DFT results

orthorhombic Ti5ReMo2 in Pmm2, orthorhombic was studied in BLYP (remark: doubtful: it includes the strain energy of another functional's geometry), where its energy of mixing from Ti5Mo3 and Ti5Re3 in the Pmm2 structure equals -0.919 meV/atom.